At the DFT (r2SCAN) level, hexagonal AlHf3N2 (P63/mmc, no. 194) shows an electronic density of states N(E_F) with SO coupling of 0.30 per eV per atom and an E_coh (SOC) of 6.62 eV atom⁻¹.
At the DFT (r2SCAN) level, La3Ag4Si4 (Immm) shows an ε_1 at 633 nm of 8.4 and an imaginary part of the dielectric function at 633 nm of 17.
At the DFT (r2SCAN) level, Ag3Au2 (Immm) shows an electronic density of states N(E_F) with SO coupling of 0.25 per eV per atom.
At the DFT (r2SCAN) level, tetragonal MnNiPdAu (I-4m2, no. 119) shows a log-log slope of magnetic moment versus volume of 0.53 and a bulk modulus B of 157 GPa.
At the r²SCAN+rVV10 level, trigonal FrBiCdCl6 (P312, no. 149) shows an occupied Cl 3p band centre relative to the VBM of -1.50 eV.
According to DFT (r2SCAN), monoclinic TbMoO4Cl (C2/m, no. 12) has a bulk elastic modulus of 80 GPa.
According to DFT (r2SCAN), monoclinic Rh2ZnAl8 (C2/m, no. 12) has a Rh 4d orbital occupancy per atom of 8.5, a mean energy of the filled rhodium 4d states measured from the Fermi level of -3.30 eV, a Zn 3d orbital occupancy per atom of 9.9, a mean energy of the filled zinc 3d states measured from the Fermi level of -7.93 eV, an Al 3p orbital occupancy per atom of 2.2 and a mean energy of the filled aluminum 3p states measured from the Fermi level of -4.10 eV.
According to DFT (r2SCAN), orthorhombic Cr2MnIrN (Pmm2, no. 25) has a shear modulus G of 102 GPa, an elastic modulus (E) of 256 GPa, a Poisson ratio of 0.25, a ρ of 10.1 g/cm^3, a bulk modulus B of 172 GPa and a universal elastic anisotropy (A_U) of 0.06.
At the DFT (r2SCAN) level, orthorhombic BaCu2Ga (Pmmn, no. 59) shows a Ba 5d partial density of states at the Fermi level per eV per Ba atom of 0.60, a Cu 3d partial density of states at the Fermi level per eV per Cu atom of 0.12, a Ga 4s partial density of states at the Fermi level per eV per Ga atom of 0.039 and a Ga 4p partial density of states at the Fermi level per eV per Ga atom of 0.73.
According to r²SCAN+rVV10, orthorhombic CsLaCdS3 (Cmcm, no. 63) has a mean Cs Bader volume of 38.5 Å3, a mean La Bader volume of 21.1 Å3, a mean Cd Bader volume of 19.4 Å3 and a mean S Bader volume of 34.6 Å3.
At the DFT (r2SCAN) level, orthorhombic TlY2PuO8 (Cmmm, no. 65) shows an average volume per atom of 14.6 A^3/atom.
According to hybrid DFT (HSE06), tetragonal SmBi2O4I (P4/mmm, no. 123) (remark: 4f levels left out) has a computed lowest direct bandgap of 2.57 eV.
At the r²SCAN+rVV10 shifted to the HSE06 gap level, monoclinic RbYCuBr5 (C2/c, no. 15) shows a n(0) of 1.83, an electronic contribution to the dielectric constant of 3.34, a n at 589 nm of 1.88, a static electronic birefringence of 0.040, an optical anisotropy Δn (589 nm) of 0.053 and a reciprocal dispersive power of 22.
According to r²SCAN+rVV10, monoclinic Ge2TeSe (Pm, no. 6) has a C11 of 54.9 GPa, a C12 of 41.2 GPa, a C13 of 4.8 GPa, a C22 of 99.0 GPa, a C23 of 6.5 GPa and a C33 of 115 GPa.
At the DFT (r2SCAN) level, CaLaPd (P21/c) shows a reflectance at 450 nm of 46 %, a reflectance at 550 nm of 49 %, a reflectance at 633 nm of 57 % and a reflectance at 650 nm of 57 %.
At the DFT (r2SCAN) level, BaIn2 (Imma) shows a bulk elastic modulus of 35 GPa.
According to DFT (r2SCAN), Mn2Co2IrPtGa2 (P-4m2) has a volume-normalized absorption cross section of a small nanosphere in water (400–700 nm) of 10 μm²/μm³ and a volume-normalized absorption cross section of a small nanosphere in water (700–1350 nm) of 7.6 μm²/μm³.
At the DFT (r2SCAN) level, cubic Rb2CuRhF6 (Fm-3m, no. 225) shows a formation energy of -2.27 eV atom⁻¹.
According to r²SCAN+rVV10, orthorhombic GeSbSe (Pnna, no. 52) has an electron band mass of 0.33 m₀.
At the r²SCAN+U level, triclinic Li3Ni2(CO3)4 (P1, no. 1) shows a magnetization M of 0.00 μB per atom.
At the DFT (r2SCAN) level, BaZn2GaAl (I-4m2) shows an intraband plasma frequency of 5.47 eV, a root-mean-square Fermi velocity of 7.90 ×10⁵ m/s, a ρλ of 13.5 ×10⁻¹⁶ Ω m², a lowest plasma frequency ω_p of 4.27 eV, a max. plasma freq. of 5.98 eV and an electrical resistivity times electron mean free path (ρ·λ) for transport along the best axis of 11.4 ×10⁻¹⁶ Ω m².
At the r²SCAN+U+rVV10 level, monoclinic CsKMnI4 (P21/m, no. 11) shows a Bader partial charge averaged over Cs sites of 0.84 e, a Bader partial charge averaged over K sites of 0.84 e, a Bader partial charge averaged over Mn sites of 1.14 e and a Bader partial charge averaged over I sites of -0.70 e.
At the r²SCAN+rVV10 level, triclinic C9H10ClF2NPd (P-1, no. 2) shows an effective mass of electrons (7° from the normal to the a–c plane) of 4.3 m₀ and an electron effective mass in a direction tilted 13 degrees from the a axis of 12 m₀.
At the DFT (r2SCAN) level, orthorhombic Zr2TiAg2 (Cmmm, no. 65) shows a first-neighbor distance r(Ag–Ag) of 2.80 Å and a nearest-neighbour Zr–Ti distance of 3.00 Å.